DFT results

| Compound | System | Functional | Remark | Modification-induced vacuum level shift, measured against the potential deep inside the slab [eV] |
|---|---|---|---|---|
| Si(100)-(2×1) passivated with one Cl per dimer atom, in which 0.8 Cl/nm² have been swapped for F | 1.18 nm² cell | r2SCAN+rVV10 | this method missed its lab check on level shifts | 0.05 |
| 4H-SiC(0001), with one H on each top Si atom, after replacing 9.2 H per nm² by F | 0.98 nm² cell | RPBE//r2SCAN+rVV10 | a rebuilt layer, which a real surface needn't reach; on the hexagonally stacked one of this polytype's two terraces; r2SCAN+rVV10 missed its lab check on level shifts | 1.52 |
| Br/Ge(100), coverage 3.1 Br nm⁻², adsorbed on the clean p(2×2) buckled-dimer reconstruction | 1.28 nm² cell | RPBE//r2SCAN+rVV10 | r2SCAN+rVV10 missed its lab check on level shifts | 0.75 |
| fluorinated cubic bixbyite In₂O₃(111) (initial bridging F density 3.4 nm⁻²) at an adsorbed HF coverage of 3.4 nm⁻² | 1.78 nm² cell | RPBE//r2SCAN+rVV10 | a rebuilt layer, which a real surface needn't reach | 0.19 |
| siloxane-bridged α-quartz SiO₂(0001) with 2.8 HF/nm² adsorbed on the bare surface | 1.44 nm² cell | rev-vdW-DF2//r2SCAN+rVV10 | a rebuilt layer, which a real surface needn't reach | 0.11 |
| Si0.5Ge0.5(100), with OH on each dimer's Si and H on its Ge, on alternate sides of the row, after replacing 1.6 OH per nm² by Cl | 1.23 nm² cell | r2SCAN+rVV10 | one random arrangement of the alloy; this method missed its lab check on level shifts | 0.41 |
| initially clean w-ZnO(101̄0) after exchanging 1.5 O per nm² for 2 Cl each | 1.34 nm² cell | RPBE//r2SCAN+rVV10 | - | 0.55 |
| restructured amorphous InGaZnO₄ bearing OH groups, of which 6.9 per nm² have been replaced with bromine | 1.16 nm² cell | HSE06//r2SCAN+rVV10 | a rebuilt layer, which a real surface needn't reach; one patch of a glass that a learned potential made | 1.27 |
| F-substituted rutile TiO₂(110) (initially bare, 5.2 O/nm² replaced, 2 F per O) | 1.15 nm² cell | rev-vdW-DF2//r2SCAN+rVV10 | sensitive to the slab's thickness | 1.61 |
| amorphous HfO₂ with 10.0 HCl nm⁻² adsorbed on the clean surface | 1.20 nm² cell | rev-vdW-DF2//r2SCAN+rVV10 | a rebuilt layer, which a real surface needn't reach; one patch of a glass that a learned potential made | 0.80 |
| hydroxylated α-Al₂O₃(0001) with 15.3 × 10¹⁴ bridging OH cm⁻², after replacing 5.1 × 10¹⁴ OH cm⁻² by F | 1.37 nm² cell | r2SCAN+rVV10 | - | 1.15 |
| reconstructed hydroxylated hexagonal La₂O₃(0001) with OH groups after adsorption of 3.3 HF/nm² | 1.20 nm² cell | r2SCAN+rVV10 | a rebuilt layer, which a real surface needn't reach | 0.37 |
| (111) surface of cubic bixbyite Y₂O₃, initially clean, following adsorption of 3.1 HF nm⁻² | 1.94 nm² cell | HSE06//r2SCAN+rVV10 | - | -0.77 |
| MgO(100), initially unterminated, after 5.7 O/nm² were exchanged for 2 F each | 1.41 nm² cell | rev-vdW-DF2//r2SCAN+rVV10 | a rebuilt layer, which a real surface needn't reach | -0.25 |
| HBr-dosed m-ZrO₂(1̄11), initially clean, at an uptake of 6.8 HBr nm⁻² | 1.33 nm² cell | HSE06//r2SCAN+rVV10 | a rebuilt layer, which a real surface needn't reach | 1.68 |
| AlN(10-10), with one OH on each top Al and one H on each top N, after replacing 6.5 OH per nm² by F | 0.93 nm² cell | r2SCAN+rVV10 | the starting surface has a lower form | 1.60 |
| reconstructed clean β-Ga₂O₃(010) surface after replacement of 0.7 O atoms per nm² with 2 Cl each | 1.37 nm² cell | HSE06//r2SCAN+rVV10 | a rebuilt layer, which a real surface needn't reach | -0.79 |
| hydroxylated rutile SnO2(110), with 4.7 terminal OH and 4.7 bridging OH per nm², after adsorbing 4.7 HCl per nm² | 1.29 nm² cell | RPBE//r2SCAN+rVV10 | sensitive to the slab's thickness | 0.67 |